As vacancy with added F near the interface of Al<sub>2</sub>O<sub>3</sub> on GaAs(001) terminated by Ga, 1.7 Å inside GaAs from interface 1, the cation-terminated top GaAs (001) surface capped by Al<sub>2</sub>O<sub>3</sub> by TASK (remark: one site in one model; a metastable level in HSE06; the same calculation in HSE06 missed its lab check) → ε(+2/+1) − E<sub>VBM</sub>, GaAs 0.45 eV
zinc-blende gallium monophosphide, palladium at the gallium position (Pd<sub>Ga</sub>), net spin moment: 2 μB for charge -1, 1 μB for charge -2 by r²SCAN (remark: the spin is unsure; from an extrapolated curve; such barriers missed their lab check, and real ones can be far lower) → classical thermal barrier for electron capture from the 1D configuration-coordinate model, starting charge state -1 0.42 eV, classical thermal barrier for hole capture from the 1D configuration-coordinate model, starting charge state -2 1.71 eV
SiH<sub>2</sub>F<sub>2</sub> + H<sub>2</sub> → SiH<sub>3</sub>F + HF TS (protolysis, gas phase), reaction path with spin multiplicity 1 by ωB97X-D3(BJ) → imaginary-mode wavenumber (magnitude) 1035 cm-1, Si–H distance for the extra bond between the two reactants 1.77 Å, Si-H MBO (additional reactant–reactant bond) 0.21, Hirshfeld charge of the first reactant fragment -0.11 e
Sc/Mo co-substituted Pca2₁ ZrO<sub>2</sub> (Sc on 6.25% of cation sites, Mo on 3.12% of cation sites), mechanically free, single SQS configuration Zr<sub>29</sub>Sc<sub>2</sub>MoO<sub>64</sub>, uniform polarization flip, spacer layers turn polar and polar layers turn into spacers by r²SCAN+rVV10 (remark: not checked against measurements; the band's highest image may be no saddle; another path to the same state is lower) → polarisation switching barrier 92.2 meV per formula unit
reaction Ir(EtCp)(cod)* → Ir(cod)* + (EtCp)* on Ir(211) precovered with 5.5 H per nm², 1.82 nm² cell, cod: 1,5-cyclooctadiene by r²SCAN+rVV10//rev-vdW-DF2 (remark: the same calculation in rev-vdW-DF2 missed its lab check on clean surfaces' barriers; an adsorbate's ring lies on the surface, and has nearly left its metal; the barrier may be far too high, as the path may not begin at the reactant's lowest pose; DFT didn't follow the whole path) → forward barrier E<sub>a</sub>,fwd, referenced to the adsorbed reactant 2.76 eV
monoclinic Hf<sub>0.75</sub>Zr<sub>0.25</sub>O<sub>2</sub>, space group P21/c, with Ge substituted on 3.12% of the cation sublattice, fully relaxed Hf<sub>23</sub>Zr<sub>8</sub>GeO<sub>64</sub> supercell, one special quasi-random structure by GGA-PBEsol (remark: not checked against measurements) → minimum pseudocubic lattice parameter 5.098 Å, length of the middle pseudocubic axis 5.162 Å, longest pseudocubic axis 5.290 Å
TaN in P-62m, Ca migration by the vacancy mechanism, on Ta's site, paired with a vacancy of Ta by r²SCAN (remark: this method missed its lab check; may not be converged with the cell's size) → extrinsic diffusion activation energy (fixed vacancy concentration) 4.23 eV
monoclinic hafnium(IV) oxide in P2<sub>1</sub>/c, No. 14, tin at the hafnium position adjacent to magnesium at the hafnium position (Sn<sub>Hf</sub>–Mg<sub>Hf</sub>), q = -1, S = 1/2, approximately C1 symmetry by PBEsol on HSE06 geometries (remark: this charge is never the stable one) → total hafnium spin population -0.03 electrons, total magnesium spin population 0.00 electrons, total oxygen spin population 1.03 electrons, total tin spin population -0.01 electrons
Si(111), with one CH3 on each top Si atom, F atom (in ClF, which has no bond to the surface; bonded to Cl) of reacted ClF3 (split into ClF (with no bond to the surface), CH3F (with CH3 from the slab, with no bond to the surface) and F (on Si)), coverage 0.87 per nm² by PBEsol ΔSCF on r²SCAN+rVV10 geometries (remark: other products may be lower; less sure, as electrons probably drifted into a level that the hole pulls down; a charge-transfer final state, so the main line may lie higher) → F 1s binding energy (referenced to the vacuum level of the adsorbate-free surface, calibrated to one measured line) 688.86 eV
PtAl in P2<sub>1</sub>3, No. 198, free-standing 4.88 nm thick (100) film, slab of 40 atomic layers ending in Al/Pt on each side, both truncated 0.92 Å above the next Al/Pt plane, 300 K, current flow along the in-plane <100> axis of higher conductance by RPBE on rescaled r²SCAN geometries (remark: not checked against measurements) → Sharvin conductance per unit width 11.3 G₀/nm, area-specific ballistic conductance G<sub>bal</sub>/A 0.177 ×10¹⁵ S/m², ballistic conductance per unit area relative to bulk 0.764, (σ/τ)/(σ/τ)_bulk at equal constant τ 0.695
near-interfacial V_O defect with one S atom added, a-SiO<sub>2</sub> on a-InGaZnO<sub>4</sub>, in the amorphous InGaZnO<sub>4</sub>, 0.8 Å away from interface 1 by TASK (remark: one site in one model; a metastable level in HSE06; the glass itself may hold the carrier; includes a wider rearrangement of the stack; the same calculation in HSE06 missed its lab check) → E(+3/+2) − E<sub>V</sub>, with E<sub>V</sub> of amorphous InGaZnO<sub>4</sub> 0.74 eV
a bilayer of H-MoSeTe (Te-Mo-Se from the bottom) on H-MoSeTe (Se-Mo-Te from the bottom) in AbA AcA stacking, sites lettered from the bottom, anions in capitals by r²SCAN+rVV10 (remark: not checked against measurements) → E − E(AbA BaB) 82.04 meV per unit cell, interlayer gap Δz between the interfacial atomic planes 4.243 Å
vacuum-separated Hf<sub>0.5</sub>Zr<sub>0.5</sub>O<sub>2</sub> (001) slab containing 6 cation planes and constructed from the antipolar orthorhombic structure (space group Pbca), hkl for a 10.0 × 5.2 × 5.1 Å cell, Hf/Zr planes alternating, 2 × (O → NH) per face per 53 Å² by r²SCAN+rVV10 (remark: not checked against measurements) → mean cation–NH<sub>2</sub> bond distance for 2-fold coordinated NH<sub>2</sub> at the surface 2.25 Å, average Bader charge per surface NH<sub>2</sub> group with 2 cation neighbors -0.59 e, ⟨d<sub>M</sub>–O⟩ for surface μ_2-O 2.00 Å, mean QTAIM charge of surface O with 2 nearest-neighbour cations -1.25 e, ⟨d<sub>M</sub>–O⟩ for surface μ_3-O 2.15 Å, mean QTAIM charge of surface O with 3 nearest-neighbour cations -1.35 e
ZB gallium monoarsenide, hydrogen interstitial defect adjacent to selenium at the arsenic position (H<sub>i</sub>–Se<sub>As</sub>), charge 0, atom: Se with 3 Ga at 2.49 Å, part of the defect by PBEsol ΔSCF on r²SCAN geometries (remark: such values missed their lab check, which had only other elements; one k-point can split like atoms by about 0.3 eV) → Se 3d core-level binding energy shift relative to substitutional Se on the As site in charge state +1 -0.64 eV
OH-terminated anatase TiO<sub>2</sub>(001) (4.7 terminal OH nm⁻²), C atom (in C4H8O; bonded to 2 H and 2 C; one of 2 alike) of reacted butanal (turned into C4H9O2 (with OH from the slab, on Ti)), adsorbate coverage of 0.78 per nm² by HSE06 ΔSCF on r²SCAN+rVV10 geometries (remark: the real surface's full reconstruction is left out; other products may be lower) → C 1s binding energy (referenced to the vacuum level of the adsorbate-free surface, calibrated to one measured line) 290.06 eV
α-quartz SiO2(0001) with 9.7 F per nm², etch step (*O)SiF3 + Cl(g) → *O• + SiClF3(g) (Cl• breaking the last Si-O back bond, from the Si side; once the site has reacted with 1 HF), 1.44 nm² cell by HSE06-D3(BJ)//r²SCAN+rVV10 with a CCSD(T) cluster correction (remark: not checked against measurements) → product desorption energy 0.41 eV